Simulation summary

[rev-vdW-DF2//r2SCAN+rVV10] MoCl5 on AlN(0001), top Al atoms three-quarters NH2-terminated and one-quarter NH3-terminated, coverage 1.00 per nm², reacted: split into MoNH2Cl4 (with NH2 from the surface, unbound) and Cl (on Al), 1 Mo-Cl bond opened (remark: not checked against measurements; the slab has an unscreened polarization field; other products may be lower): reactive adsorption energy from the gas (negative if exothermic) = -1.47 eV
[vdW-DF2] SiH(NMe2)3 adsorbed on bare Ru(0001), coverage 0.99 per nm², reacted: split into SiC6H18N3 (on Ru) and H (on Ru), 1 Si-H bond opened (remark: the same calculation in r2SCAN+rVV10 missed its lab check; other products may be lower): reactive adsorption energy from the gas (negative if exothermic) = -1.74 eV
[rev-vdW-DF2//r2SCAN+rVV10] O2 adsorbed on α-cristobalite SiO2(101) with 4.9 Si-CH3 per nm², coverage 0.61 per nm², reacted: CH3O2 (with CH3 from the surface, on Si) (remark: not checked against measurements; other products may be lower): reactive adsorption energy from the gas (negative if exothermic) = -1.72 eV
[ωB97M-V//r2SCAN+rVV10] Cl2 adsorbed on a freestanding MoS2 monolayer with one S vacancy per 16 top-layer S sites, coverage 0.72 per nm², reacted: split into Cl (unbound) and Cl (on Mo), 1 Cl-Cl bond opened (remark: not checked against measurements; other products may be lower): reactive adsorption energy from the gas (negative if exothermic) = -2.32 eV